Compound; Case; Functional; Wiberg bond order of the Ga–F bond being formed
Ga₂O₃ model cluster GaF₂(H₂O)-OGa(OH)₂(H₂O) at the first transition state of its gallium–oxygen bond cleavage by HF in aqueous medium; "3 further explicit waters, etchant at 1 mol/L, a path on which the metal first binds the new group; at this point: Ga-F forms and H transfer"; ωB97M-V/SMD//B3LYP-D4; 0.10